DFT results

orthorhombic AuNi3Sn4 in Pmma, constrained to the AuCu3Sn4 lattice / DFT-r2SCAN / mean nearest-neighbor separation 2.632 angstrom / mean distance d_avg of the 8 nearest atoms from the Ni site 2.661 angstrom
rhombohedral CrFe3O6 in R3, constrained to the TiFe3O6 lattice / vdW-DF-cx / DOS within ~0.2 eV of E_F 0.601 states/eV per atom / spin polarization around the Fermi energy -7.12 % / maximum atom-resolved spin moment 3.681 μ_B
monoclinic BaSb2 in P21/m, (001) plane strained biaxially by +3% / PET-OMat-S (machine-learned potential) / E_strained − E_unstrained 7.997 meV/atom / direction-averaged in-plane stress σ_ip (positive for tension) 1.185 GPa
trigonal Cd5BeS3Se3 in P3m1 / DFT-r2SCAN / lowest optical-branch frequency at the BZ center (negative for an imaginary mode) 22.93 cm^-1
trigonal ordered SnS0.5Se1.5 in P3m1, (0001) plane strained biaxially by +2% / DFT-r2SCAN / calculated direct gap E_g,dir 0.847 eV
orthorhombic BAlPSb in Pmm2 / DFT-PBE / mass per unit volume 4.091 g/cc / mean nearest-neighbor separation 2.197 angstrom / unit-cell edge length a 3.493 angstrom / b-axis lattice constant 3.877 angstrom / lattice parameter c 5.710 angstrom / mean distance d_avg of the 4 nearest atoms from the B site 2.189 angstrom
CsCl-type CoSi in Pm-3m / DFT-PBEsol / volume per atom 10.4 Å3/atom
zinc-blende HfC / r2SCAN0 / calculated energy band gap 1.84 eV
cubic Cr3InN in Pm-3m / DFT (LDA) / K_0 264 GPa
trigonal ordered In0.5Ga0.5S0.25Se0.75 in P3m1, -3% uniaxial strain parallel to [11-20] / PBE+D3(BJ) / lowest optical-branch frequency at the BZ center (negative for an imaginary mode) 16.38 cm^-1
Mg3Zn4O7 in R3m, R3m order with 14% unlike pairs / PBE+D3 / volume per atom 12.3 Å3/atom
orthorhombic MnFePtNi5 in Pmmm / DFT-PBEsol / calculated energy band gap 0.00 eV